Computed values

zincblende GeSi (space group No. 216), substitutional selenium on the germanium site (Se(Ge))
functional: DFT-HSE06
zero phonon line (electron capture at charge +2): 0.68 eV

low-density amorphous InGaZnO4 (5.53 g/cm³), In atom (bonded to 6 O; 3.54 Å from the defect) at an O vacancy holding two H (charge +2; as one H on metal and a hydroxyl; the missing O was bonded to 3 In and 1 Ga; nearest metals Ga at 1.9 Å, In at 2.3 Å, In at 2.4 Å, In at 2.6 Å and In at 3.5 Å)
functional: LAK on r²SCAN geometries
remark: such values missed their lab check, which had only other elements; a learned potential made the glass; includes a lasting rearrangement of the glass; the sign means little, as η is near 1
quadrupole coupling C_Q of ¹¹⁵In: 205 MHz

zinc blende Zn0.67Mg0.33O with Y on 4.17% of the cation sites and compensating vacancies on 2.08% of the cation sites, stress-free, one quasi-random Zn29Mg16Y2O48 cell
functional: DFT-r2SCAN
remark: not checked against measurements
lattice constant a: 4.573 Å

surface-bound Al(N(CH3)2)Br2 on Al3Sc (111), Al/Sc-terminated
functional: rev-vdW-DF2
shortest bond from adsorbate Al to surface Al: 2.65 Å
shortest bond from adsorbate Al to surface Sc: 3.08 Å
shortest bond from adsorbate Br to surface Sc: 2.82 Å
shortest bond from adsorbate N to surface Al: 2.09 Å
longest Al-Br bond length within the adsorbate: 2.40 Å
Al-N bond length within the adsorbate: 1.94 Å